{"formula": "gas-phase abstraction Al(CH₃CH(CH₃)O)(CH₃)₂ + Cl → Al(CH₃CH(CH₂)O)(CH₃)₂ + HCl", "xc": "collision-limit rate theory on r²SCAN-D4//ωB97X-D3(BJ)", "remark": "no saddle was found, and the real rate may be far lower; the pair may be trapped as a complex", "log10 of an upper bound on the high-pressure-limit rate coefficient in cm³ molecule⁻¹ s⁻¹ at 100 °C": -9.4, "log10 of an upper bound on the high-pressure-limit rate coefficient in cm³ molecule⁻¹ s⁻¹ at 200 °C": -9.3, "log10 of an upper bound on the high-pressure-limit rate coefficient in cm³ molecule⁻¹ s⁻¹ at 300 °C": -9.3, "log10 of an upper bound on the high-pressure-limit rate coefficient in cm³ molecule⁻¹ s⁻¹ at 400 °C": -9.2}
{"formula": "gas-phase protolysis TiH2CpCl + H2 → TiH3Cp + HCl", "xc": "collision-limit rate theory on r²SCAN-D4//ωB97X-D3(BJ)", "remark": "the same calculation in ωB97M-V missed its lab check on rates; no saddle was found, and the real rate may be far lower", "log10 of an upper bound on the high-pressure-limit rate coefficient in cm³ molecule⁻¹ s⁻¹ at 100 °C": -38.1, "log10 of an upper bound on the high-pressure-limit rate coefficient in cm³ molecule⁻¹ s⁻¹ at 200 °C": -31.6, "log10 of an upper bound on the high-pressure-limit rate coefficient in cm³ molecule⁻¹ s⁻¹ at 300 °C": -27.4, "log10 of an upper bound on the high-pressure-limit rate coefficient in cm³ molecule⁻¹ s⁻¹ at 400 °C": -24.5}
{"formula": "bimolecular gas-phase insertion step SiF₂ + WBr₅ → W(SiBrF₂)Br₄", "xc": "collision theory for hard spheres 5 Å across", "remark": "not checked against measurements; no saddle was found, and the real rate may be far lower; may be far slower at low pressure", "log10 of an upper bound on the high-pressure-limit rate coefficient in cm³ molecule⁻¹ s⁻¹ at 100 °C": -9.5, "log10 of an upper bound on the high-pressure-limit rate coefficient in cm³ molecule⁻¹ s⁻¹ at 200 °C": -9.5, "log10 of an upper bound on the high-pressure-limit rate coefficient in cm³ molecule⁻¹ s⁻¹ at 300 °C": -9.4, "log10 of an upper bound on the high-pressure-limit rate coefficient in cm³ molecule⁻¹ s⁻¹ at 400 °C": -9.4}
{"formula": "gas-phase oxidative addition NbHCp2 + SiH2Cl2 → NbH2(SiHCl2)Cp2", "xc": "collision theory for hard spheres 5 Å across", "remark": "not checked against measurements; no saddle was found, and the real rate may be far lower; needs a change of spin, so may be far slower; may be far slower at low pressure", "common logarithm of an upper bound on the second-order rate constant in cm³/molecule/s (100 °C, singlet reaction path, infinite-pressure limit)": -9.6, "common logarithm of an upper bound on the second-order rate constant in cm³/molecule/s (200 °C, singlet reaction path, infinite-pressure limit)": -9.5, "common logarithm of an upper bound on the second-order rate constant in cm³/molecule/s (300 °C, singlet reaction path, infinite-pressure limit)": -9.5, "common logarithm of an upper bound on the second-order rate constant in cm³/molecule/s (400 °C, singlet reaction path, infinite-pressure limit)": -9.4}